Crystal; Space group; Method; Result
Li2GeF6; P-31m, trigonal; the Bethe-Salpeter equation (on r²SCAN's bands); "binding energy of the lowest singlet exciton by the Bethe-Salpeter equation 2.739 eV; height of the first bright exciton above the lowest singlet 427 meV; total oscillator strength of the first bright exciton 1.16 per nm³; height of the lowest singlet exciton above the lowest triplet 396.3 meV"
ThBi; Fm-3m, cubic; DFT (PBEsol); "logarithmic mean energy of the phonons that couple 6.9 meV; product of λ and the phonons' mean square energy 32 meV²"